{"compound": "Mn2Ca2N3", "space_group": "C2/m, No. 12", "method": "r2SCAN", "daylight transmittance of a 10 nm film [%]": 41, "width of the photon-energy range with hyperbolic dispersion [eV]": 0.40, "interband ε2 averaged over 800–2500 nm": 7.7}